DFT results

Calculations on tetragonal BeCd3S4 (space group I-42m) with r2SCAN+rVV10 yield a lattice thermal conductivity along a at 300 K by the Boltzmann equation in r2SCAN of 6.33 W/(m K), a lattice thermal conductivity along b at 300 K by the Boltzmann equation in r2SCAN of 6.33 W/(m K), a lattice thermal conductivity along c at 300 K by the Boltzmann equation in r2SCAN of 5.60 W/(m K), a free path beyond which half of the heat is carried at 300 K by the Boltzmann equation in r2SCAN of 140.3 nm, a mean lattice thermal conductivity with one isotope of each element at 300 K by the Boltzmann equation in r2SCAN of 6.26 W/(m K) and a share of the heat-carrying phonons' scattering that is by four-phonon collisions at 300 K by the Boltzmann equation in r2SCAN of 15.9 %.
Calculations on CuGa2AsS2 (space group I-4m2) with perturbation theory (r2SCAN) yield an electronic permittivity, as AMSET was given it of 9.4.